First-principles data

crystal; space group; case; method; remark; result
Cs2KIrO6; Fm-3m; F_O, 1 in every 24 substituted; PBEsol; doubtful; "net spin moment of the cell 0.250 μB; largest spin moment on one atom 0.085 μB"
jimboite (Mn3B2O6); -; As_O (site 2 of 2), 1 in every 24 substituted; vdW-DF2; not the ground state; "net spin moment of the cell 59 μB; largest spin moment on one atom 4.515 μB"
Co2Pd; P-62m; V_Pd×, cell size N_atoms = 36; PBEsol; doubtful; net spin moment of the cell 46.92 μB
CuMoO4-III; P-1; H substituting for O (next to 1 Cu and 2 Mo), 12.5% H; r2SCAN; not the ground state; "net spin moment of the cell 1 μB; largest spin moment on one atom 0.521 μB"